Within r2SCAN+SOC, the (11-20) surface of YHfP2 (R-3m) (7.6 Å film) is found to have a density of states within about 0.2 eV of the Fermi level of 0.407 states/eV per atom. Pb substituting for Sc in delafossite ScCuO2 (R-3m) (1 in 13) was studied in r2SCAN+rVV10, where its net spin moment of the cell equals 1 μB and its largest spin moment on one atom equals 0.145 μB. Within HSE12s, Zn replacing Al in In2AlSb3 (P1, #1) (substitution level 1/6) is found to have a density of states within about 0.4 eV of the Fermi level of 0.336 states/eV per atom. Within GGA-PBEsol, Ru replacing Rh (site 2 of 3) in La2Rh4NiAs3 (C222, #21) (substitution level 1/12) (remark: doubtful: it relaxed to a cell whose proportions differ from the given one's by over 8%) is found to have a density of states within about 0.4 eV of the Fermi level of 0.756 states/eV per atom, a spin polarisation near the Fermi level of -6.19 %, a net spin moment of the cell of 1.168 μB and a largest spin moment on one atom of 0.273 μB. Within r²SCAN, Si replacing Sn in Rh2In2Sn (P4/mbm, #127) (substitution level 1/6) is found to have a lattice constant a of 6.884 Å, a lattice constant c of 3.912 Å, a mean distance from the doped site to its 4 nearest neighbours of 2.360 Å and a change in volume per atom of -0.732 %. Within DFT-LDA, a Rb2PoCl6(101) slab (I4/m, #87) (film thickness 17.9 Å) is found to have an ionization potential of 6.93 eV. Within r²SCAN, Cs2SrCdAs2 (P-4m2) is found to have an elastic constant C44 of 7.62 GPa, a Poisson's ratio (Hill average) of 0.280, a longitudinal speed of sound in a polycrystal of 2.809 km/s, a transverse speed of sound in a polycrystal of 1.553 km/s and an elastic Debye temperature of 155.9 K. Within GGA-PBEsol, a neutral vacancy on the Cs sublattice (8-fold site) in Cs2PSe5 (P-1, #2) (relative to the pure elements, supercell of 32 atoms) is found to have a formation energy of 3.53 eV. Within SOGGA11, Sn replacing vanadium in VW2B2 (P4/mbm, #127) (substitution level 1/6) (remark: doubtful: it includes the strain energy of another functional's geometry) is found to have a substitution energy of 4.03 eV. a LuIrSn(10-10) slab (P-62m, #189) (film thickness 12.9 Å) was studied in BEEF-vdW, where its work function equals 3.94 eV. B2TeSeS2 (P-1, #2) was studied in HSE06+D3 (remark: doubtful), where its mean electron effective mass equals 1.48 electron masses. RbSrCl3 (Pnma, #62) was studied in r²SCAN, where its formation energy equals -2.61 eV per atom. an Ag2CuInS4(100) slab (I-4, #82) (film thickness 11.2 Å) was studied in GGA-PBEsol, where its density of states within about 0.2 eV of the Fermi level equals 0.440 states/eV per atom. Co2Pt2Ni7 (C2/m) was studied in GGA-PBEsol, where its bulk modulus equals 240 GPa. Within HSE03, a thin (11-20)-oriented layer of HfZrBiSb (approximately 10 Å thick, with Pb on the outermost Bi sites) is found to have a density of states within about 0.2 eV of the Fermi level of 0.555 states/eV per atom. Experiment gives KBr (Fm-3m) an electron affinity of 0.5 eV (single crystal, from Ag vacuum threshold minus Ag contact barrier, internal photoemission threshold). a NaCl-type KBr(001) slab (film thickness 19.7 Å) was studied in PBEsol+D3(BJ), where its electron affinity equals 0.96 eV. Sr3In7Ga4 (P-1, #2) was studied in HISS, where its density of states within about 0.4 eV of the Fermi level equals 0.283 states/eV per atom. Within DFT-LDA, a FePt2Au(110) slab (P4/mmm, #123) (film thickness 3.9 Å) is found to have a density of states within about 0.2 eV of the Fermi level of 0.982 states/eV per atom, a spin polarisation near the Fermi level of -39.11 % and a largest spin moment on one atom of 3.087 μB. Fe4PtPd (F-43m, #216) was studied in PBEsol+DMFT, where its largest lasting moment of a d shell in the paramagnet equals 1.998 μB and its largest instantaneous moment of a d shell equals 2.456 μB. Within r²SCAN, wurtzite-stannite Ag2HgSnSe4 is found to have a formation energy of -0.29 eV per atom. S replacing As in CuZnAs (Cmc2_1, #36) (substitution level 1/8) was studied in HSE, where its density of states within about 0.4 eV of the Fermi level equals 0.129 states/eV per atom. Within SevenNet-l3i5 (machine-learned potential), the neutral Rb self-interstitial in Rb2LiCdF6 (Fm-3m, #225) (relative to the pure elements, supercell of 40 atoms) is found to have a formation energy of -2.49 eV. an Y5InSe4(100) slab (I4/m, #87) (film thickness 9.2 Å) was studied in r2SCAN+D3(BJ)-ATM, where its surface energy equals 1.00 J/m². A thin (001)-oriented layer of ScGe (approximately 10 Å thick, with Y on the outermost Sc sites) was studied in HSE, where its density of states within about 0.2 eV of the Fermi level equals 0.588 states/eV per atom. Within r²SCAN, Ge replacing Ga in Ni2AuGa (P4/mmm, #123) (substitution level 1/8) is found to have a substitution energy of 0.52 eV. Within GGA-PBEsol, Br substituting for Se (site 5 of 6) in MgCdSe2 (Cm) (1 in 18) is found to have a calculated widest gap near the Fermi level of 1.369 eV and a calculated gap between filled and empty levels of 0.000 eV. Zr2Al (Cmcm, #63) was studied in MACE-MPA-0 (machine-learned potential), where its volume equals 20.4 Å³ per atom. RuPt4Pd (P4/mmm) was studied in GGA-PBEsol, where its elastic constant C33 equals 379.1 GPa, its elastic constant C44 equals 113.4 GPa, its Poisson's ratio (Hill average) equals 0.336, its longitudinal speed of sound in a polycrystal equals 4.746 km/s, its transverse speed of sound in a polycrystal equals 2.360 km/s and its elastic Debye temperature equals 322.4 K. Within HSE06+D3(BJ), a nanosheet of TaSiTe (P4/nmm, #129) (2-layer-thick film) is found to have a work function of 4.27 eV. A neutral vacancy on the Li sublattice in a sheet of LiZnCl3 (supercell of 40 atoms) was studied in r2SCAN+rVV10, where its calculated widest gap near the Fermi level equals 5.230 eV and its calculated gap between filled and empty levels equals 0.000 eV. A neutral Ca interstitial in Ca6ZrSe8 (Fm-3m) (30-atom cell, from the pure elements) was studied in r2SCAN+D3(BJ) (remark: doubtful: it includes the strain energy of another functional's geometry), where its formation energy equals -2.03 eV. Within M06, P replacing N in Ag3NO3Se (R3c, #161) (substitution level 1/4) is found to have a calculated widest gap near the Fermi level of 2.527 eV and a calculated gap between filled and empty levels of 2.527 eV.